DFT results

When a copper atom occupying a zinc lattice site in zinc-blende ZnSe [F-43m] (charge -1, atom: Se with 1 Cu at 2.41 Å and 3 Zn at 2.42 Å, 2.4 Å from the defect) is calculated with HSE06 ΔSCF on r²SCAN geometries (remark: such values missed their lab check, which had only other elements), the core-level Se 3d binding-energy shift (relative to the perfect crystal) is -0.65 eV.